Simulation summary

YbRu2Al10 (space group Cmcm) was studied in r2SCAN meta-GGA, where its resistivity × MFP, worst axis equals 39.8 ×10⁻¹⁶ Ω m².
Within r2SCAN meta-GGA, SrRhCuSb₂ (strontium rhodium copper antimonide) (space group P4/nmm) is found to have a resistivity × MFP, worst axis of 37.5 ×10⁻¹⁶ Ω m².
intermetallic MgVRh (space group I4/mmm) was studied in r2SCAN meta-GGA, where its resistivity × MFP, worst axis equals 60.5 ×10⁻¹⁶ Ω m².
Within r2SCAN meta-GGA, NpBPO (space group Pmc21) is found to have a resistivity × MFP, worst axis of 367 ×10⁻¹⁶ Ω m².